Computed values

DFT (r2SCAN) predicts that Ca2Cu3Ge5 [Ibam] has a (ρλ)_max (worst transport axis) of 40.7 ×10⁻¹⁶ Ω m².
hybrid DFT (HSE06) gives SrCoF4 [P21] a calculated Eg of 5.15 eV.
r2SCAN+rVV10 predicts that Cs2Ni2RhS4 [Fmmm] has a mean atomic volume of 24.0 Å^3/atom.
r2SCAN+rVV10 predicts that Ag2NbF8 [C2/m] has a saturation magnetic polarisation Js of 0.074 T and a DOS spin polarization at EF of -100 %.